Computed values

compound & system & theory & remark & magnetic moment per atom [μ_B/atom] \\
\hline
FeScO₂Cl₂ & ultrathin sheet & HSEsol & not the ground state & 0.83 \\
lacunar spinel Mo₄GaSe₈ & under biaxial strain of -1.6% in the (001) plane & DFT-PBEsol & doubtful: the smearing may have much effect on the result & 0.06 \\